Calculated properties

With transition-state theory on r²SCAN+rVV10, we obtain for the reaction Ru(EtCp)2 → Ru(EtCp)* + EtCp* (Ru(EtCp)2 = bis(ethylcyclopentadienyl)ruthenium) at a full inhibitor layer of aniline (bound by aniline → aniline*; 3.3 per nm²) on amorphous HfO₂ slab terminated by 6.7 F per nm² (1.19 nm² supercell, gas pressure 10 Pa) (remark: not checked against measurements; from a constrained structure, not a true saddle; one patch of a glass that a learned potential made; the final products' energy is unknown; the slab has a lower form; with estimated vibrations) a log10 of the net rate per site in s⁻¹ at 150 °C, ignoring competing reactions of -46.8, a log10 of the net rate per site in s⁻¹ at 250 °C, ignoring competing reactions of -38.1 and a log10 of the net rate per site in s⁻¹ at 350 °C, ignoring competing reactions of -32.1.